Simulation summary

Formula & Space group & Method & Result & experiment \\
\hline
strontiofluorite (SrF2) & - & HSE06 & electronic dielectric constant 2.09 & electronic permittivity = 2.08 (square of refractive index, labelled sodium D line) \\
CsSbS2 & P2_1/c, #14 & BEEF-vdW & formation enthalpy -0.80 eV/atom & - \\